| Formula | Space group | Case | Functional | Remark | Result |
|---|---|---|---|---|---|
| zinc-blende GaSb | F4̄3m, #216 | Ga antisite on the Sb site (Ga_Sb), net spin 0 μB at charge 0 and 1 μB at charge -1 | HSE06 hybrid DFT | the spin is unsure; depends on the cell's size; such values missed their lab check | Franck–Condon shift dFC in charge state 0, from the geometry of charge state -1 0.02 eV; Huang–Rhys factor S for relaxation in charge state 0 from the geometry of charge state -1 1.7; 1D effective phonon energy ħΩ, charge 0, 0/-1 CCD 11 meV; Franck–Condon shift dFC in charge state -1, from the geometry of charge state 0 0.03 eV; Huang–Rhys factor S for relaxation in charge state -1 from the geometry of charge state 0 2.1; 1D effective phonon energy ħΩ, charge -1, 0/-1 CCD 11 meV |
| B diffusion along the Σ13 (431)[-111] symmetric tilt grain boundary in bcc W | - | - | RPBE | the same calculation in r2SCAN missed its lab check | relative stability of substitutional B (energy above the lowest-energy B state there) 1.68 eV; interstitial B energy relative to the most stable B site there 0.00 eV |
| added argon atom in amorphous Ta₂N | - | mean over cells, without zero-point energy | PBEsol on rescaled r2SCAN geometries | not checked against measurements; the glass itself settled at a site, which makes this unsure; the chain of hops may not join up in DFT; a most stable site has a host atom moved to another place, and a lower one may have been missed; leaves out a cell with no converged saddle; for H in metallic glasses such barriers are mostly above the measured ones; a learned potential made the glass | activation energy for diffusion Qd 5.02 eV |
| clean HfN(100) surface after uptake of 19.6 F atoms/nm² | - | removal of one surface atom as HfF4(g), 0.81 nm² cell | r2SCAN+rVV10 | not checked against measurements; a rebuilt layer, which a real surface needn't reach; an upper bound; the slab may be too thin | E_rem, lowest value among the sites found, any ligands sourced from the surface 4.32 eV |
| Al(CH3)2 adsorbed on Al-terminated γ-TiAl(110) precovered with 4.4 N(CH3)2 per nm² | - | 1.37 nm² cell | RPBE//rev-vdW-DF2 | the same calculation in rev-vdW-DF2 missed its lab check on clean surfaces; the layer rearranges into a higher form than its reference, and a lower one may exist; an adsorbed state may be short-lived | shift in adsorption energy vs. the clean surface (positive if weaker) 0.99 eV |
| gas-phase protolysis ScCp2Cl + N2H4 → Sc(NH2NH)Cp2 + HCl | - | - | collision-limit rate theory on r2SCAN-D4//ωB97X-D3(BJ) | the same calculation in ωB97M-V missed its lab check on rates; no saddle was found, and the real rate may be far lower | common logarithm of an upper bound on the second-order rate coefficient in cm³ molecule⁻¹ s⁻¹ at 100 °C in the infinite-pressure limit -22.1; common logarithm of an upper bound on the second-order rate coefficient in cm³ molecule⁻¹ s⁻¹ at 200 °C in the infinite-pressure limit -19.7; common logarithm of an upper bound on the second-order rate coefficient in cm³ molecule⁻¹ s⁻¹ at 300 °C in the infinite-pressure limit -18.1; common logarithm of an upper bound on the second-order rate coefficient in cm³ molecule⁻¹ s⁻¹ at 400 °C in the infinite-pressure limit -16.9 |
| a-Ga₂O₃ | - | O atom (bonded to 3 Ga; 2.84 Å from the defect) at an O vacancy holding one H (charge +1; as H on metal; the missing O was bonded to 3 Ga; nearest metals Ga at 1.9 Å, Ga at 2.2 Å, Ga at 2.2 Å, Ga at 3.2 Å and Ga at 3.4 Å) | LAK on r2SCAN geometries | such values missed their lab check; a learned potential made the glass; the sign means little, as η is near 1 | ¹⁷O C_Q 4.37 MHz |
| amorphous In-Ga-Zn-O (In:Ga:Zn = 1:2:1) | - | Ga atom (bonded to 4 O; 3.15 Å from the defect) at interstitial H (charge +1; as a hydroxyl; nearest metals Ga at 2.3 Å, Ga at 2.6 Å, In at 2.7 Å, Ga at 2.8 Å and In at 3.0 Å) | HSE06 on r2SCAN geometries | such values missed their lab check; a learned potential made the glass; the sign means little, as η is near 1 | ⁷¹Ga quadrupole coupling constant (C_Q) -18.0 MHz |
| pristine Pt(111) surface | - | reaction N2H4 → NH2* + NH2* (dissociative adsorption), 1.07 nm² cell | rev-vdW-DF2//r2SCAN+rVV10 | r2SCAN+rVV10 missed its lab check on barriers; a structure isn't fully relaxed; its electronic state is in doubt | activation energy with respect to the adsorbed reactant 0.68 eV; relative energy of the transition state (zero = separated reactants) -0.81 eV; reverse reaction barrier 0.24 eV |
| Mn_4 on clean GaAs(110) | - | lowest heaped or upright form | r2SCAN+rVV10 | may include a change of the surface itself; an atom lies within the surface; its magnetic state differs between methods | smallest Mn-Mn separation within the cluster 2.66 angstrom; minimum distance to surface As atoms 2.53 angstrom; total Bader charge of the cluster 2.48 e; net Hirshfeld spin moment of the cluster 16.8 μ_B; binding energy of the cluster to the surface, relative to the free cluster in the same frozen geometry (positive if bound) 6.52 eV |
| A-La₂O₃ | - | Ta interstitial (Taᵢ), in the lowest form on its migration path | GGA-PBEsol | a rival form or path lies close; not checked against measurements | relaxation volume (charge state +2, electron reservoir at the VBM) 17.1 Å^3; defect relaxation volume in charge state +2 at EF = E_CBM 17.7 Å^3 |
| Hf₀.₅Zr₀.₅O₂/SiO₂/(001) Si heterostructure | - | O atom (bonded to 1 Si at 1.61 Å and 1 Zr at 1.97 Å with an angle of 125°; 5.1 Å from the defect's centre; 2.2 Å into the amorphous SiO2 from the SiO2/Hf0.5Zr0.5O2 interface nearest the channel's lower face) at interstitial H (charge -1; 1.8 Å into the amorphous SiO2 from the SiO2/Hf0.5Zr0.5O2 interface nearest the channel's lower face) in a stack | HSE06 ΔSCF | atoms' shifts narrowly missed their lab check; one small model of the interface | O 1s core-level shift (CLS) referenced to the same atom in the defect-free cell -0.36 eV |
| rock-salt CaO with 2 Ba for Ca in 16 formula units | - | one quasi-random cell, stress-free, space group Fmmm, pseudocubic axes a ≤ b ≤ c | GGA-PBEsol | the same calculation in r2SCAN+rVV10 missed its lab check | frequency of the soft mode polarized along a 93 cm-1; soft-mode frequency (E ∥ b) 93 cm-1; frequency of the c-polarised soft phonon 111 cm-1; soft-mode fraction of the ionic dielectric constant along a 0.15; soft-mode fraction of the ionic dielectric constant along b 0.15; relative contribution of the soft mode to the lattice dielectric constant along c 0.35 |
| amorphous SiO₂ with an amorphous HfO₂ overlayer | - | interstitial H (charge +1; 0.9 Å into the amorphous SiO2 from the interface; nearest its centre are H at 0.0 Å, O at 1.0 Å and O at 1.7 Å) in a stack | PBEsol on HSE06 geometries | atoms' shifts narrowly missed their lab check; one small model of the interface | defect-induced O 1s core-level binding energy shift (initial-state approximation, single atom at 3.5 Å from the defect centre, lower-valued of 2 groups there) 0.39 eV; defect-induced O 1s XPS binding energy shift in the initial-state approximation for the one atom of the higher-valued of 2 types located 3.5 Å from the center of the defect 0.50 eV; initial-state O 1s binding energy shift due to the defect, for a single atom 3.6 Å from the defect centre 0.28 eV |
| cubic ZnS (F-43m) containing 4.0×10²⁰ cm⁻³ substitutional Al on Zn sites (1.56% site fraction) | - | periodic array of neutral dopants, at the undoped r2SCAN lattice, no spin-orbit coupling | TASK on r2SCAN geometries | the same calculation in HSE06 missed its lab check | calculated electron-induced band gap change in the pristine host (jellium model, equal carrier density) -0.028 eV; optical bandgap increase of the undoped host with as many excess electrons in a homogeneous neutralizing background 0.679 eV; optical effective mass m*_opt of the dopant-free host with as many extra electrons and a uniform neutralizing background 0.397 m_0; unscreened ħω_p (undoped host, same electron count, jellium background) 1.18 eV |
| sixth transition state in the aqueous cleavage of the Si-O bond of Si(NH2)2(OH)-OSiH3 (a cluster model of silicon oxynitride) by water (helped by NH3) | - | 3 further explicit waters, etchant at 1 mol/L, associative path; at this point: Si-O breaks | B3LYP-D4/C-PCM | - | Si–O distance to the leaving group 2.730 angstrom; unsigned wavenumber of the imaginary mode 105 cm-1 |
| the gas-phase ligand exchange Ti(CH3)Cl3 + Al(C2H5)3 → Ti(C2H5)Cl3 + Al(C2H5)2(CH3) | - | - | ωB97X-D3(BJ) | - | ΔSTS (298 K, 1 bar, singlet, step 1 of 2, vs. separated reactants) -199.5 J/(mol K); zero-point energy contribution to the transition-state enthalpy relative to the separated reactants (singlet pathway, step 1 of 2) 8.0 kJ/mol |
| monoclinic ZrO₂ | - | Sc–Ta defect pair (Sc_Zr–Ta_Zr), in its lowest form at each charge | HSE06 hybrid DFT | the supercell may bias an open shell's anisotropy; not checked against measurements | algebraically smallest eigenvalue of Pij, the elastic dipole tensor, in the +1 charge state with EF at the valence-band edge (positive if the crystal expands) -9.7 eV; intermediate principal component of the defect elastic dipole in charge state +1, Fermi energy at the valence-band maximum, positive for a defect that expands the host -4.9 eV; maximum eigenvalue of the elastic dipole tensor Pij for q = +1 and EF = E_VBM (positive = expansive) -3.1 eV |
| amorphous SiOₓ (x = 1.5) containing one interstitial Ge atom | - | charge 0, mean over cells | r2SCAN+rVV10 on r2SCAN geometries | not checked against measurements; the glass is a bond-switching model; an electronic state is unsure | diffusion barrier for 10 Å of travel starting at the global-minimum site 2.41 eV |
| amorphous In-Ga-Zn-O (In:Ga:Zn = 4:1:1) | - | In atom (bonded to 5 O and 1 H; to 6 O without the defect; 1.89 Å from the defect) at an O vacancy with one H 4.1 Å away (charge -1; as H on metal; the missing O was bonded to 3 In and 1 Ga; the metals nearest to the vacant site are In at 1.6 Å, In at 1.7 Å, In at 2.5 Å, In at 3.3 Å and In at 3.4 Å) | r2SCAN meta-GGA | such values missed their lab check, which had only other elements; a learned potential made the glass; it may ionize in a larger cell; metals trap two of the electrons, and in HSE06 such forms are almost never as stable as charge +1 | ¹¹⁵In quadrupole coupling C_Q (eQV_zz/h) 121 MHz; electric field gradient asymmetry parameter 0.75 |
| aqueous-phase hydrolysis of the Si-O linkage by H₃O⁺ in the Si(OSiH₃)(OH)₂-OSiH₃ cluster representing SiO₂ | - | 6 further explicit waters, etchant at 1 mol/L, associative path | LC-ωPBE-D3(BJ)/SMD//B3LYP-D4 | this method missed its lab check; in ωB97M-V/SMD it lies below a neighboring minimum, so is no barrier from that side; probably too high, as the hydronium must stay beside the bond | free energy of the Si–O bond-forming transition state TS1 relative to the isolated reactants at 25 °C 70.8 kJ/mol; Gibbs energy ΔG at 25 °C of transition state 3 (silicon–oxygen bond cleavage accompanied by hydrogen transfer) referenced to infinitely separated reactants 75.7 kJ/mol |
| nitrided SiO2 on 4H-SiC(11-20) | - | Si atom (bonded to 4 C at 1.88 to 1.91 Å; 4.5 Å from the defect's centre; 6.8 Å into the 4H-SiC from the interface) at interstitial H (charge +1; 4.8 Å into the 4H-SiC from the interface) in a stack | PBEsol ΔSCF on HSE06 geometries | atoms' shifts narrowly missed their lab check; one small model of the interface; the frozen core made Si's shifts 12% too large in test molecules | Si 2p core-level shift (CLS) referenced to the same atom in the defect-free cell 0.35 eV; Si 2p chemical shift due to initial-state effects, relative to the same atom in the defect-free system 0.36 eV; contribution of final-state screening to the silicon 2p XPS shift compared with the same atom without the defect -0.01 eV |
| MgAl₂O₄ spinel | Fd3̄m, #227 | Pd incorporated on the Mg sublattice (Pd_Mg) | DD-RSH-CAM | - | lowest stable charge state q -2 e |
| freestanding rutile-type GeO₂ (P42/mnm) nanosheet with (110) faces and a thickness of 4 cation layers | - | 2×1 cell, with 2 NH3 taken up on each face per 36 Å² cell | r2SCAN+rVV10 | not checked against measurements; sensitive to the arrangement of H | magnitude of the vacuum potential step across the slab 0.00 eV; IP − IP_bare (each from the bulk valence band edge and averaged over both faces) -2.68 eV |
| TaSi2 | P6222 | interstitial P, most stable site, P next to 4 Si and 4 Ta, P taken from P2 gas | r2SCAN meta-GGA | not checked against measurements | dissolution energy neglecting zero-point vibrations 3.15 eV; E_sol (with ZPE) 3.19 eV |
| a-Ga-Zn-O (cation ratio Ga:Zn = 1:5) | - | O atom (neighbours Zn at 1.94 Å (which has 3 O), Zn at 1.96 Å (4 O), Zn at 2.01 Å (4 O), Zn at 2.03 Å (4 O); 2.75 Å from the defect) at an O vacancy holding one H (charge -1; as H on metal; the missing O was bonded to 5 Zn; nearest metals Zn at 2.0 Å, Zn at 2.0 Å, Zn at 2.2 Å, Zn at 2.4 Å and Zn at 2.5 Å) | LAK ΔSCF on r2SCAN geometries | not checked against measurements; a learned potential made the glass; it may ionize in a larger cell; metals trap two of the electrons, and in HSE06 such forms are almost never as stable as charge +1; without the cell's charged background, about 0.2 eV higher per unit of positive charge | ΔEB(O 1s) with respect to the pristine-film O average -0.10 eV |
| alpha-Al2O3 | R-3c | interstitial Pt, net spin 1 μB at charge -1 and 0 μB at charge -2, in a metastable form at charge -1 | DD-r2SCAN | one charge is never the lowest (negative U) | E(2-/-) - E_VBM 5.51 eV; E_CBM - E(2-/-) 4.64 eV |
| gaseous Pd(allyl)2 | - | name: bis(allyl)palladium | binary-encounter-Bethe (BEB) theory on G0W0 levels//ωB97X-D3(BJ) | not checked against measurements | electron-impact ionization rate constant (Maxwellian EEDF, Te = 2 eV) 1.3e-15 m³/s; electron-impact ionization rate constant (Maxwellian EEDF, Te = 3 eV) 7.7e-15 m³/s; electron-impact ionization rate constant (Maxwellian EEDF, Te = 5 eV) 4.1e-14 m³/s; electron-impact ionization rate constant (Maxwellian EEDF, Te = 10 eV) 1.8e-13 m³/s |
| clean silver (111) surface | - | ordered monolayer of the amine C4H11N (R-NH2 → RNH2*, R = butyl), 4.63 molecules per nm², 1 per cell | rev-vdW-DF2 | - | n(gauche) for the tail bonds 0 per cell; number of adsorbate–surface bonds averaged over the molecules 1 per molecule; molecule–substrate bond length d(N–Ag) 2.49 angstrom |
| Si₂₈B₆P₄O₇₅ glass (a borophosphosilicate with Si, B and P in the atomic proportions 14:3:2) | - | reaction P-O + HBr → P-Br + H-O of one molecule with one P-O bond, at one 1.58 Å bond picked for a low transition state and for a low product, with the attacked P bonded to 4 O, and the leaving O to 1 P and 1 Si at an angle of 137° to the bond, in the product | r2SCAN+rVV10 | the glass is a bond-switching model | Bader charge on the attacked P atom 3.34 e; partial charge (Bader) on the leaving O -1.48 e; Bader charge of the molecule-derived Br -0.36 e; transferred-H Bader charge 0.67 e |
| ZrO₂ (polar orthorhombic, No. 29) doped with Sr and Ta on 3.12% and 6.25% of the cation sites respectively | - | stress-free, one quasi-random Zr29Ta2SrO64 cell, uniform polarization reversal with oxygen crossing the cation planes, through Pbcm | DFT-LDA | not checked against measurements | ΔEsw (switching barrier) 126.1 meV per formula unit; energy of the polarization-reversed state with respect to the starting state, for a fixed dopant arrangement 0.4 meV per formula unit; ferroelectric polarization Ps along c, half of the total reversal 2P_s 65.9 μC/cm² |
| ZrC | Fm-3m | in shear on (111) along [11-2], other stresses relaxed | RPBE | - | true shear stress at a shear strain of 1.4% 2.26 GPa; true shear stress at a shear strain of 3.5% 5.74 GPa; true shear stress at a shear strain of 7% 11.6 GPa; true shear stress at a shear strain of 10.5% 17.2 GPa; true shear stress at a shear strain of 14% 22.6 GPa |